Simulation summary

r²SCAN run on CuSc4Nb5O20 (P2/c) finished: calculated VBM–CBM gap = 1.1 eV
r2SCAN+rVV10 run on Sb₈Te₉ (R3̄m, No. 166) finished: calculated VBM–CBM gap = 0.0 eV
an optimally tuned hybrid with spin-orbit coupling run on CaCs₆O₈TeV₂ (P3̄m1, No. 164) finished: calculated VBM–CBM gap = 3.9 eV
HSE run on GeO₈Sn₃ (Immm, No. 71) finished: calculated VBM–CBM gap = 3.0 eV
HSE06 with spin-orbit coupling run on BiLi₂SbSe₄ (R3̄m, No. 166) finished: calculated VBM–CBM gap = 0.8 eV
r²SCAN run on BiCeHf₆O₃₂Si₈ (I4̄, No. 82) finished: calculated VBM–CBM gap = 0.3 eV
r²SCAN run on BiBO₃ (bismuth orthoborate) (P6₃, No. 173) finished: calculated VBM–CBM gap = 3.1 eV
HSE run on CsGaH3 (P-1) finished: calculated VBM–CBM gap = 4.1 eV